DFT results

Pd$_{5}$Cu (C2/m) | DFT-r2SCAN | states at the Fermi level 1.17 per eV per atom
Li8ThO6 (R-3) | DFT-HSE06 | calculated least direct gap 6.34 eV | calculated band gap with spin-orbit coupling 5.87 eV | calculated least direct gap with spin-orbit coupling 6.20 eV
C10H11NO2 (P-1) | r2SCAN+rVV10 | elastic constant (C11) 24.8 GPa | elastic constant (C12) 11.5 GPa | elastic constant (C13) 12.4 GPa | elastic constant (C22) 19.9 GPa | elastic constant (C23) 9.6 GPa | elastic constant (C33) 36.9 GPa
CsSrHgI5 (C2/c) | r2SCAN+rVV10 | volume 47.9 Å³ per atom
C$_{15}$H$_{13}$Cl$_{2}$NOS (P$\bar{1}$) | r2SCAN+rVV10 | electron density of states mass 3.5 m_e | effective density of conduction states at 300 K 1.6e+20 per cm³ | distance to the next conduction band 0.10 eV | hole mass 12 m_e | hole density of states mass 12 m_e | effective density of valence states at 300 K 1.1e+21 per cm³
YSb2 (Cmce) | r2SCAN+rVV10 | unscreened plasma energy of free electrons 4.06 eV | least unscreened plasma energy over polarisations 1.34 eV | lowest plasmon 15.30 eV | sunlight absorbed by an opaque piece 45 % | daylight through a 10 nm film 34 % | width of hyperbolic range 0.49 eV
Sc$_{12}$Ni$_{6}$Cu (Im$\bar{3}$) | DFT-r2SCAN | quadrupole coupling size (Ni) 26.7 MHz | highest NQR line (Ni) 14.9 MHz | field gradient Vzz (Cu) 0.00 ×10²¹ V/m²
Ba$_{2}$InGa$_{4}$Sn$_{3}$ (P$\bar{4}$m2) | DFT-r2SCAN | absorption of a small sphere in water (400 to 700 nm) 11 μm²/μm³ | absorption of a small sphere in water (700 to 1350 nm) 4.6 μm²/μm³
trigonal Na$_{4}$Ti$_{5}$O$_{12}$ | DFT-r2SCAN | hole mass (in the ab plane) 2.5 m_e | hole mass (along c) 7.4 m_e
silicon diarsenide (C2/m) | r2SCAN+rVV10 shifted to the HSE06 gap | refractive index at long wavelengths 3.26 | electronic permittivity 10.6 | refractive index at 589 nm 3.70 | birefringence at long wavelengths 0.187 | birefringence at 589 nm 0.351 | onset of direct absorption at 1 per μm 1.54 eV
BaGa$_{2}$Ge$_{2}$ (P$\bar{3}$m1) | DFT-r2SCAN | electrons per atom (filled shells, Ba 5p) 5.9 | band centre from the Fermi level (filled shells, Ba 5p) -13.83 eV | electrons per atom (filled shells, Ga 4s) 1.1 | band centre from the Fermi level (filled shells, Ga 4s) -6.71 eV | electrons per atom (filled shells, Ga 4p) 1.9 | band centre from the Fermi level (filled shells, Ga 4p) -4.11 eV
Ca$_{7}$Y (Fm$\bar{3}$m) | DFT-r2SCAN | calculated band gap 0.00 eV